crystal & symmetry & case & method & result \\
\hline
monoclinic Ag2PdSn & No. 6 & - & PBE & shortest distance from Ag to its first shell of neighbours 2.878 Å; longest distance from Ag to its first shell of neighbours 3.132 Å \\
stannite Cu2HgSiTe4 & No. 121 & +1.5% uniaxial strain along [110], other dimensions held & PBE & computed band gap 0.0 eV \\
tetragonal TiVO4 & No. 113 & -2% uniaxial strain along [001] & PBEsol & density of states within about 0.4 eV of the Fermi level 0.391 states/eV per atom; spin polarisation near the Fermi level 75.66 %; largest spin moment on one atom 0.700 μB; energy relative to the unstrained cell 4.707 meV/atom; uniaxial stress, positive in tension -7.582 GPa \\
hexagonal ordered Mo0.5W0.5PI & No. 187 & at 4 GPa & PBEsol & computed band gap 0.0 eV \\